Sc5HfC4 (space group C2/m), (100) surface | r²SCAN+rVV10 | surface energy 1.3 J/m²
calcium yttrium selenide (CaY₂Se₄) (space group P2/m), (1 1 0) face | r²SCAN | surface energy 0.6 J/m²
ZnAs2 (space group P21/c), (010) surface | r²SCAN+rVV10 | surface energy 0.8 J/m²
zirconium tin oxide (Zr₅Sn₃O) (space group P6₃/mcm), (0001) face | PBEsol | surface energy 1.5 J/m²